orthorhombic Ti3HfCN3 [Amm2] was studied in r2SCAN, where its electronic DOS in a window of about ±0.2 eV centered on the Fermi energy equals 0.339 states/eV per atom. Within PBEsol, monoclinic SnTi3Na8O12 [C2] (2 GPa) is found to have a lattice constant a of 5.339 angstrom, a unit-cell parameter b of 9.254 angstrom, a unit cell dimension c of 10.86 angstrom, a crystal density of 4.009 g/cm³, an average nearest-neighbour interatomic distance of 2.075 angstrom and a minimum first-shell distance around Na of 2.213 angstrom.